crystal, space group, system, method, volume [Å^3/atom]
V3Si0.25Ir0.75, No. 223, random solid solution, r2SCAN meta-GGA, 13.3